First-principles data

At the DFT-r2SCAN level, the (11-20) surface of niobium copper gallium carbide Nb4CuGaC2 [P-6m2] (film thickness 4.7 Å) shows a density of states within about 0.2 eV of the Fermi level of 0.490 states/eV per atom. According to DFT-r2SCAN, Ge substituting for Sb in ZrPd2Sb [P63/mmc] (1 in 8) has a lattice constant a of 4.428 Å, a lattice constant c of 8.719 Å, a mean distance from the doped site to its 6 nearest neighbours of 2.562 Å and a change in volume per atom of -1.005 %. According to DFT-r2SCAN, a RhLaNP(100) slab [P4/nmm] (film thickness 7.8 Å) has a density of states within about 0.2 eV of the Fermi level of 0.563 states/eV per atom. At the DFT-PBEsol level, niobium on the vanadium site (site 2 of 2) in V4MoRh5 intermetallic [P4/mmm] (dopant: Nb, 12.5%) shows a density of states within about 0.4 eV of the Fermi level of 0.992 states/eV per atom. According to DFT-r2SCAN, V3Cr4W intermetallic [Im-3m] has a calculated band gap of 0.00 eV. At the DFT-PBEsol level, V2K2H3FCl4 [Fmmm] shows a density of states within about 0.4 eV of the Fermi level of 0.480 states/eV per atom, a spin polarisation near the Fermi level of 100 %, a largest spin moment on one atom of 1.361 μB and an energy of mixing from KVF2Cl2 and KVH2Cl2 in the P4/mmm structure of 3.795 meV/atom. According to DFT-r2SCAN, LiAl2Pt3Pd6 intermetallic [C2/m] has a volume of 14.5 Å³/atom. At the PET-OMAD-S (machine-learned potential) level, Pt7Ag5 intermetallic [P2/m] (remark: without LO-TO splitting) shows a highest zone-center phonon of 196 cm-1.